DFT results

According to DFT-PBEsol, Pb2BO3Br in P321, #150 has a reciprocal of the direction-averaged inverse hole effective mass of 1.069 m_0, a Hill-averaged shear modulus G_H of 15.18 GPa, an E_VRH of 39.46 GPa, an elastic stiffness coefficient c11 of 72.12 GPa, an elastic stiffness coefficient c12 of 41.52 GPa and an elastic stiffness coefficient c13 of 15.22 GPa.